Q: What does r²SCAN+rVV10 give for a Ru monomer on Cu(110) (remark: this method missed its lab check on barriers; the adatom is metastable, as it's lower once it enters or rearranges the surface)?
A: The minimum activation energy for surface diffusion by hopping is 0.495 eV, the activation energy for surface diffusion by hopping, second-lowest-barrier direction is 1.907 eV and the Ea for exchange with a surface atom is 0.409 eV.

Task: estimate the rev-vdW-DF2 result for a single Mo adatom on Mo(110), with half a layer of O in threefold hollows (2×1) (remark: the same calculation in r2SCAN+rVV10 missed its lab check on barriers; the adatom is metastable, as it's lower once it enters or rearranges the surface; it may sink or react before it hops).
Answer: minimum activation energy for surface diffusion by hopping 0.954 eV and activation energy for surface diffusion by hopping, second-lowest-barrier direction 1.052 eV

Q: What does PBEsol give for a Mo monomer on W(211) (remark: the same calculation in r2SCAN+rVV10 missed its lab check on barriers)?
A: The minimum activation energy for surface diffusion by hopping is 0.764 eV, the activation energy for surface diffusion by hopping, second-lowest-barrier direction is 2.860 eV and the Ea for exchange with a surface atom is 1.866 eV.

Q: What does PBEsol give for a single Mo adatom on Ta(110) with Ru in a quarter of its top layer (remark: not checked against measurements; the added element's arrangement is assumed)?
A: The minimum activation energy for surface diffusion by hopping is 1.401 eV and the Ea for exchange with a surface atom is 1.162 eV.

Q: What does rev-vdW-DF2 give for an isolated Ru adatom on graphene (remark: the same calculation in r2SCAN+rVV10 missed its lab check on barriers)?
A: The minimum activation energy for surface diffusion by hopping is 0.620 eV.

Task: estimate the r²SCAN+rVV10 result for an individual ruthenium atom adsorbed on Co(0001) with 1/4 ML of ruthenium embedded in the first atomic layer (remark: not checked against measurements; the added element's arrangement is assumed).
Answer: minimum activation energy for surface diffusion by hopping 0.538 eV

Q: What does rev-vdW-DF2 give for a single Mn adatom on θ-TaN(0001), with a full layer of NH in the places of the next N (remark: the same calculation in r2SCAN+rVV10 missed its lab check on barriers; an idealized termination)?
A: The minimum activation energy for surface diffusion by hopping is 0.852 eV.

Q: What does rev-vdW-DF2 give for an isolated Si adatom on the clean (010) surface of NiSi (space group Pnma, shortest axis b) (remark: the same calculation in r2SCAN+rVV10 missed its lab check on barriers; the thin slab distorts; the surface is metastable, as it has a lower form)?
A: The minimum activation energy for surface diffusion by hopping is 0.939 eV and the activation energy for surface diffusion by hopping, second-lowest-barrier direction is 1.099 eV.

Task: estimate the r²SCAN+rVV10 result for a single Rh adatom on bare C54-TiSi2(001) (remark: this method missed its lab check on barriers; the adatom is metastable, as it's lower once it enters or rearranges the surface; it may sink or react before it hops; the thin slab distorts; the surface is metastable, as it has a lower form).
Answer: minimum activation energy for surface diffusion by hopping 0.577 eV and activation energy for surface diffusion by hopping, second-lowest-barrier direction 0.610 eV

Q: What does rev-vdW-DF2 give for a single copper adatom on the fluorine-terminated (111) surface of silicon (one fluorine atom per top-layer atom) (remark: the same calculation in r2SCAN+rVV10 missed its lab check on barriers; a lower route may have been missed; the adatom is metastable, as it's lower once it enters or rearranges the surface; an idealized termination)?
A: The minimum activation energy for surface diffusion by hopping is 0.695 eV.

Q: What does PBEsol give for an isolated O adatom on clean β-Si₃N₄(0001) (remark: the same calculation in r2SCAN+rVV10 missed its lab check on barriers; the surface is metastable, as it has a lower form)?
A: The minimum activation energy for surface diffusion by hopping is 1.426 eV.

Task: estimate the RPBE result for a homoepitaxial Pd adatom on Pd(111) (remark: the same calculation in r2SCAN+rVV10 missed its lab check on barriers; the slab's magnetism may be an artefact).
Answer: minimum activation energy for surface diffusion by hopping 0.105 eV

Task: estimate the RPBE result for an isolated W adatom on Ru(0001) with 25% Co in the top layer (remark: not checked against measurements; the added element's arrangement is assumed).
Answer: minimum activation energy for surface diffusion by hopping 0.731 eV

Task: estimate the RPBE result for an isolated C adatom on the bare TiC(100) surface (remark: the same calculation in r2SCAN+rVV10 missed its lab check on barriers).
Answer: minimum activation energy for surface diffusion by hopping 1.247 eV

Q: What does RPBE give for an isolated Ir adatom on Ir(111) with 0.25 ML of Sn substituted into the surface layer (remark: not checked against measurements; the added element's arrangement is assumed)?
A: The minimum activation energy for surface diffusion by hopping is 0.531 eV and the Ea for exchange with a surface atom is 0.572 eV.

Q: What does PBEsol give for a single Cl adatom on Al(111) (remark: the same calculation in r2SCAN+rVV10 missed its lab check on barriers)?
A: The minimum activation energy for surface diffusion by hopping is 0.100 eV.

Task: estimate the RPBE result for a single C atom adsorbed on clean TiN(111) with Ti as the outermost layer (remark: the same calculation in r2SCAN+rVV10 missed its lab check on barriers; the program warned about an electronic state; the slab's magnetism may be an artefact).
Answer: minimum activation energy for surface diffusion by hopping 0.923 eV

Task: estimate the RPBE result for a Ta monomer on Ni(111) (remark: the same calculation in r2SCAN+rVV10 missed its lab check on barriers).
Answer: minimum activation energy for surface diffusion by hopping 0.105 eV